1. Pt3TeSe5 (P3m1), ε_biax = +4.5% in the (0001) plane, all other strains zero: PBE (remark: doubtful: the average over energy may be far from the value at the Fermi level itself, and can even change the other way) near-Fermi-level density of states (DOS, window half-width ≈ 0.2 eV) 0.290 states/eV per atom
2. B1 cadmium(II) sulfide: PBEsol bulk elastic modulus 85 GPa [observed: CdS (greenockite, P63mc): bulk modulus 60.7 GPa (single crystal, 298 K, adiabatic, constant electric field)]